Calculated properties

Compound & Symmetry & Case & Functional & Remark & Result \\
\hline
reactant complex (RC) of the oxidative addition W(CO)$_{5}$(g) + HBr(g) → WHBr(CO)$_{5}$(g) & - & calculated as a singlet & ωB97X-D3(BJ) & - & Br-H distance (bond that the reaction breaks) 1.43 Å; Br-H Mayer bond order (bond that the reaction breaks) 0.95; W-Br distance (bond that the reaction forms) 2.72 Å; W-Br Mayer bond order (bond that the reaction forms) 0.38; W-H distance (bond that the reaction forms) 3.37 Å; W-H Mayer bond order (bond that the reaction forms) 0.00 \\
wurtzite GaN alloyed with In at 8.33% of the cation sites & - & (0001)-oriented film at +3% biaxial strain, single Ga$_{44}$In$_{4}$N$_{48}$ special quasirandom structure, lowest unconstrained polarization-switching path found for 48 formula units & r²SCAN & not checked against measurements & switching barrier 98.0 meV per formula unit \\
one hydrogen atom adsorbed on a 1T-phase PtSe$_{2}$ monolayer & - & - & transition-state theory on HSE06//r2SCAN+rVV10 & the same calculation in r2SCAN+rVV10 missed its lab check on barriers; the prefactor is assumed, and may be tenfold off & rate per path of hopping in the easiest direction (25 °C) 980 s⁻¹; rate per path of hopping in the easiest direction (100 °C) 110000 s⁻¹; rate per path of hopping in the easiest direction (250 °C) 2.8e+07 s⁻¹; rate per path of hopping in the easiest direction (400 °C) 6.4e+08 s⁻¹ \\
TiTaN$_{2}$ & I4$_{1}$/amd & Mn$_\text{i}$ defect, ordered alloy & PBEsol on r2SCAN geometries & not checked against measurements & solution energy (against bulk Mn) 5.89 eV \\
gaseous MnCp(CO)(PH3) & - & name: carbonyl(cyclopentadienyl)(phosphine)manganese & B2GP-PLYP-D3(BJ)//ωB97X-D3(BJ) & the singlet is spin-contaminated, so the true gap may differ much; a ground state's spin is unsure; spin-contaminated & electronic energy of the singlet relative to the triplet -0.07 eV \\
4H-SiC & P6$_{3}$mc & Au$_\text{Si}$ defect, 4H polytype, charge -2, spin 1/2, on the hexagonal site of Si, about Cs symmetry, nucleus: Si with 4 C at 1.84 to 1.90 Å, 3.07 Å from the atom with the most spin, mean of 2 alike & HSE06 & - & net spin on the atom (in its Voronoi cell) 0.019 electrons; net s spin on the atom (in its PAW sphere) -0.002 electrons; net p spin on the atom (in its PAW sphere) -0.003 electrons; net d spin on the atom (in its PAW sphere) 0.011 electrons \\
hydroxylated hexagonal La$_{2}$O$_{3}$(0001) at a coverage of 10.0 OH per nm² & - & band of the O-H stretch of hydrogen-bonded OH bonded to Hf and two La (one mode per cell) at the reacting site before the step O-HfCl3* + H2O → O-HfCl2(OH)* + HCl (earlier: HfCl4 binds at O-H and loses Cl as HCl), computational cell 1.2 nm² in area & rev-vdW-DF2 & such values missed their lab check in r2SCAN+rVV10; one of several forms of this termination & harmonic wavenumber 3433 cm-1 \\
indium gallium oxide (amorphous, 2 In per 1 Ga) & - & Ga atom (neighbours O at 1.82, 1.85 and 1.86 Å; H at 1.57 Å; nearest metal Ga at 3.14 Å; 1.57 Å from the defect) at an O vacancy holding one H (charge -1; as H on metal; the missing O was bonded to 1 In and 2 Ga; nearest metals In at 1.7 Å, Ga at 1.9 Å, Ga at 2.4 Å, In at 3.2 Å and Ga at 3.4 Å) & HSE06 on r2SCAN geometries & such values missed their lab check; a learned potential made the glass; it may ionize in a larger cell; metals trap two of the electrons, and in HSE06 such forms are almost never as stable as charge +1 & quadrupole coupling C_Q of ⁷¹Ga 8.2 MHz; field-gradient asymmetry η 0.45 \\
aqueous-phase attack of the H$_{2}$PO$_{4}$⁻ ion that cleaves the Si–N bond of Si(NHSiH$_{3}$)F$_{2}$-NHSiH$_{3}$ (a cluster representing silicon nitride) & - & 3 additional explicit H₂O, etchant at 1 mol L⁻¹, associative reaction path & LC-ωPBE-D3(BJ)/SMD//B3LYP-D4 & this method missed its lab check & Gibbs energy of the reactant complex relative to the separated reactants (25 °C) 17.4 kJ/mol; Gibbs energy of the first transition state relative to the separated reactants (Si-O forms, 25 °C) 38.5 kJ/mol; Gibbs energy of the first intermediate relative to the separated reactants (adduct, 25 °C) 1.5 kJ/mol; Gibbs energy of the second transition state relative to the separated reactants (2 H transfers, 25 °C) 20.8 kJ/mol; Gibbs energy of the second intermediate relative to the separated reactants (adduct, 25 °C) -9.7 kJ/mol; Gibbs energy of the third transition state relative to the separated reactants (Si-N breaks, 25 °C) 4.4 kJ/mol \\
gaseous AgS & - & name: silver monosulfide & binary-encounter-Bethe (BEB) theory on G0W0 levels//ωB97X-D3(BJ) & not checked against measurements & peak total electron-impact ionization cross section 10.2 Å²; electron energy at the peak of the ionization cross section 67 eV \\
a-Si:H (10% H, H$_{12}$Si$_{108}$ cell) & - & reaction Si-H + HCl → Si-Cl + H2 of one molecule with one Si-H bond, one 1.49 Å site chosen for a low transition-state energy, attacked Si having nearest neighbours H (1.49 Å) and Si (2.40, 2.44, 2.47 Å), leaving H having 1 Si & transition-state theory on r2SCAN+rVV10 & not checked against measurements; a learned potential made the glass; other bonds change too; some cells of the glass have a lower form; may be several orders of magnitude too high; the highest of 2 saddles; a higher saddle may lie on the way; no tunnelling or back reaction & log10 of the rate per bond in s⁻¹ (in equilibrium with the gas at 1 bar, 25 °C) -5.0 \\
Al(CH3)2Cp adsorbed on Al/Cu-terminated θ-CuAl2(101) & - & - & rev-vdW-DF2 & this method missed its lab check on binding energies & harmonic free energy of adsorption at 10 Pa (200 °C) 0.13 eV; harmonic free energy of adsorption at 10 Pa (300 °C) 0.40 eV; harmonic free energy of adsorption at 10 Pa (400 °C) 0.68 eV \\
O-covered Mo(110) (0.50 ML, threefold sites, 2×1) & - & surface Mo atom (bonded to O and 10 Mo, and to N of the adsorbate; 1.1 Å below the adsorbate-free surface's top heavy atom; one of 2 alike) beside reacted Zr(NEtMe)4 (split into C9H24N3Zr (on Mo and O) and C3H8N (on Mo)), 0.55 nm⁻² coverage & r2SCAN ΔSCF on r2SCAN+rVV10 geometries & its lab check passed, but had no case like this; other products may be lower & core-level Mo 3d5/2 binding energy (from the Fermi level, calibrated to one measured line) 227.98 eV; core-level Mo 3d5/2 binding-energy shift (relative to the substrate's own line) 0.09 eV; initial-state part of the Mo 3d5/2 shift (relative to the substrate's own line) 0.19 eV; final-state (screening) part of the Mo 3d5/2 shift (relative to the substrate's own line) -0.10 eV \\
β-Si3N4(0001) with 6.0 NH2 and 6.0 NH per nm² & - & reaction Al-N-H* + Si2Cl6 → Al-N-Si(SiCl3)Cl2* + HCl (next cycle's ligand exchange; following N-H* + AlMe3 → N-AlMe2* + CH4 and then N-AlMe2* + NH3 → N-AlMe(NH2)* + CH4 and then N-AlMe(NH2)* + NH3 → N-Al(NH2)2* + CH4; the grafted Al is bonded to one N and two NH2 of the surface; SiCl3 = trichlorosilyl), 1.50 nm² cell & rev-vdW-DF2//r2SCAN+rVV10 & not checked against measurements & adsorption energy before reaction (negative if bound) -1.66 eV; reaction energy (from the separated reactants to the separated products) -0.43 eV; reaction energy (from the separated reactants to the separated products, at the best site found) -0.87 eV; reaction energy (from the separated reactants to the adsorbed products, before desorption) -1.34 eV; desorption energy of the gaseous product 0.91 eV \\
RuTi & Pm$\bar{3}$m & vacancy-mediated migration of manganese, Ru-site substitutional–vacancy pair, vacancy also on the Ru site & r²SCAN & not checked against measurements; an upper bound; activation energies built on it missed their lab check & migration barrier (in all three dimensions) 4.20 eV; top of the highest hop in which the guest moves (above the lowest guest-vacancy pair) 2.81 eV \\
the gas-phase protolysis HfCl3F + HCl → HfCl4 + HF & - & - & transition-state theory with Eckart tunneling on PBE0-D3(BJ)//ωB97X-D3(BJ) & the same calculation in ωB97M-V missed its lab check on rates & log10 of the rate constant in cm³ molecule⁻¹ s⁻¹ (100 °C, high-pressure limit) -15.8; log10 of the rate constant in cm³ molecule⁻¹ s⁻¹ (200 °C, high-pressure limit) -15.3; log10 of the rate constant in cm³ molecule⁻¹ s⁻¹ (300 °C, high-pressure limit) -14.9; log10 of the rate constant in cm³ molecule⁻¹ s⁻¹ (400 °C, high-pressure limit) -14.6 \\
β-Ga$_{2}$O$_{3}$ (space group C2/m) doped with 6.3×10²⁰ cm⁻³ Se substituting for 1.11% of the O & - & periodic charge-neutral dopants, site bordering 3 Ga (1 fourfold-coordinated), lattice of the undoped crystal from r2SCAN, no spin-orbit coupling & LAK on r2SCAN geometries & not checked against measurements & number of free carriers per dopant in the host's bands 0.00 \\
wurtzite AlN with Ca on 16.7% of the cation sites and Hf on 16.7% of the cation sites & - & (0001) film at -1% biaxial strain, one quasi-random Al32Ca8Hf8N48 cell, uniform polarization reversal through the layered hexagonal structure & LDA & the same calculation in r2SCAN+rVV10 missed its lab check; real films switch at far lower fields & intrinsic coercive field from the path's steepest slope (forward) 30.3 MV/cm; intrinsic coercive field from the path's steepest slope (backward) 30.2 MV/cm \\
transition state for the gas-phase protolysis reaction PtF$_{6}$ + H$_{2}$O$_{2}$ → Pt(OOH)F$_{5}$ + HF & - & reaction path with spin multiplicity 3 & ωB97X-D3(BJ) & - & H-F distance (forming bond) 0.95 Å; H-F Mayer bond order (forming bond) 0.89 \\
CaF2 & Fm-3m & interstitial Ar & DD-RSH-CAM & a lower state may be missing; this method missed its lab check & only stable charge 0.00 e \\
amorphous In-Zn oxide (In:Zn = 1:1) & - & In atom (with a share of the trapped electrons; neighbours O at 2.11, 2.22, 2.27 and 2.34 Å; nearest metal Zn at 2.57 Å; 1.97 Å from the defect) at an O vacancy with one H 2.0 Å away (charge -1; as H on metal; the missing O was bonded to 3 In and 1 Zn; the metals nearest to the vacant site are Zn at 1.5 Å, In at 2.0 Å, In at 2.3 Å, In at 2.8 Å and In at 3.0 Å) & HSE06 ΔSCF on r2SCAN geometries & not checked against measurements; a learned potential made the glass; it may ionize in a larger cell; metals trap two of the electrons, and in HSE06 such forms are almost never as stable as charge +1; without the cell's charged background, about 0.2 eV higher per unit of positive charge & core-level In 3d binding-energy shift (relative to its element's mean in the defect-free film) -0.54 eV \\
cubic BAs & - & nearest-neighbor C$_\text{As}$–Vac$_\text{B}$ pair, charge -1, C3v symmetry, local vibrational mode: the 3rd highest of 5, mostly of atoms other than the defect's C, in a phonon gap & r²SCAN & the ground state's spin is unsure; another spin is lower in r2SCAN & share of the mode's kinetic energy (on a B 1.63 Å from the defect's C, the highest in share of 3 such) 0.31; share of the mode's kinetic energy (on a B 1.63 Å from the defect's C, the 2nd highest in share of 3 such) 0.29; share of the mode's kinetic energy (on a B 1.63 Å from the defect's C, the 3rd highest in share of 3 such) 0.28 \\
N on Si's site near the interface of pseudomorphic Si0.75Ge0.25 on Si(001) & - & 2.4 Å into the Si$_{0.75}$Ge$_{0.25}$ from interface 1, site bonded to 4 Si & HSE06 & one site in one model & net spin moment (charge state +1) 0.00 μB; length of the N atom's shortest bond, to Si (charge state +1) 2.004 Å; intrinsic atomic orbital (IAO) charge of the N atom (charge state +1) -0.79 e \\
bare Ni(111) & - & ordered monolayer of the phosphonic acid C11H23O3P (R-PO(OH)2 → RPO3H* + ½ H2, R = undec-10-enyl), 3.21 molecules per nm², 1 per cell & BEEF-vdW on rev-vdW-DF2 geometries & not checked against measurements & reaction energy per molecule (from the uncoated surface and the gas, negative if favourable) -1.64 eV; work function of the uncoated surface 5.28 eV \\
indium zinc oxide (amorphous, 1 In per 2 Zn) & - & O atom (bonded to 2 In and 2 Zn; to 1 In and 3 Zn without the defect; 2.46 Å from the defect) at an O vacancy holding one H (charge +1; as H on metal; the missing O was bonded to 1 In and 3 Zn; nearest metals Zn at 1.9 Å, Zn at 1.9 Å, In at 2.4 Å, Zn at 2.8 Å and In at 3.0 Å) & r²SCAN & not checked against measurements; a learned potential made the glass; includes a lasting rearrangement of the glass; without the cell's charged background, about 0.2 eV higher per unit of positive charge; with the core hole its sign may differ & initial-state O 1s binding-energy shift (relative to its element's mean in the defect-free film) 0.20 eV; initial-state O 1s binding-energy shift (relative to the same atom without the defect) 0.23 eV \\
adsorbate-free Ir(111) & - & C atom (bonded to 3 H and Al; C-Al 1.94 Å) of intact adsorbed AlHMe2, 0.98 nm⁻² coverage & r2SCAN+rVV10 & at best metastable, as a reacted form is lower & shortest bond length C-H 1.09 Å; longest bond length C-H 1.10 Å; height above the adsorbate-free surface's top heavy atom 3.7 Å \\
monoclinic HfO2 & P21/c & Ta on Hf's site next to Zr on Hf's site, charge -1, spin 1, about C1 symmetry, nucleus: O with 3 Hf at 2.12 to 2.24 Å and 1 Ta at 2.20 Å, 2.2 Å from the atom with the most spin & HSE06 & - & isotropic ¹⁷O hyperfine coupling a 1.04 MHz; axial ¹⁷O hyperfine coupling b (A∥ = a + 2b) -2.65 MHz; quadrupole coupling eQVzz/h of ¹⁷O -0.97 MHz; field-gradient asymmetry η 0.52; net spin on the atom (in its Voronoi cell) 0.071 electrons; net p spin on the atom (in its PAW sphere) 0.010 electrons \\
aqueous conversion of [Bi(C4H5O6)(H2O)7]²⁺ (square antiprismatic, singlet, ligand bound by 1 carboxyl O, protonated at alcohol O ×2 and carboxyl O) to [Bi(C4H5O6)(H2O)6]²⁺ (pentagonal bipyramidal, singlet, ligand bound by 1 carboxyl O, protonated at alcohol O ×2 and carboxyl O) & - & balanced by liquid water; ligand, in any protonation state: L-tartrate & r2SCAN-D4/SMD//B3LYP-D4 with no outer waters & not checked against measurements & standard Gibbs energy change at 25 °C 23.0 kJ/mol \\
SiO$_{2}$(101) (α-cristobalite, 4.9 single silanols/nm²) & - & band of the bend of OH bonded to Hf and Si (the higher in wavenumber of 2 such; one mode per cell) at the reacting site after the step Ta-O-H* + HfCl4 → Ta-O-HfCl3* + HCl (earlier: TaCl5 binds at O-H and loses Cl as HCl, then H2O replaces the grafted group's Cl with OH, releasing HCl (four times)), computational cell 1.6 nm² in area & r2SCAN+rVV10 & such values missed their lab check in r2SCAN+rVV10; the product may have lower forms & harmonic wavenumber 1061 cm-1 \\
α-Al$_{2}$O$_{3}$(0001) slab with a fluorinated surface holding 10.2 F per nm² & - & reaction Al* + 3 F* + H2O(g) → Al vacancy + AlF2(OH)(g) + HF(g) at a top Al atom (originally bonded to 3 F and 3 O), rebuilt surface structure, A$_{cell}$ = 1.37 nm² & RPBE//r2SCAN+rVV10 & r2SCAN+rVV10 missed its lab check on which materials etch; the surface has many rebuilt forms, and lower ones may exist & overall reaction energy per atom removed 3.24 eV \\
indium gallium oxide (amorphous, 1 In per 2 Ga) & - & O atom (bonded to 2 In and 1 Ga; 1.84 Å from the defect) at interstitial H (charge +1; as a hydroxyl; nearest metals Ga at 2.4 Å, In at 2.6 Å, In at 2.7 Å, In at 2.9 Å and Ga at 3.1 Å) & HSE06 on r2SCAN geometries & such values missed their lab check; a learned potential made the glass & quadrupole coupling C_Q of ¹⁷O 5.11 MHz \\
sphalerite (ZnS) & - & nearest-neighbor Ag$_\text{Zn}$–Vac$_\text{S}$ pair, energetically preferred configuration in each charge state & r²SCAN & not checked against measurements & relaxation volume (charge -1, Fermi level at the valence band top) -24.1 Å³; relaxation volume (charge -1, Fermi level at the conduction band bottom) -33.4 Å³; slope of the formation energy with tensile biaxial strain in the (001) plane (charge -1, Fermi level at the valence band top) 95 meV/%; slope of the formation energy with tensile strain under uniaxial stress along [110] (charge -1, Fermi level at the valence band top, minimum over orientations) 40 meV/%; slope of the formation energy with tensile strain under uniaxial stress along [110] (charge -1, Fermi level at the valence band top, maximum over orientations) 57 meV/% \\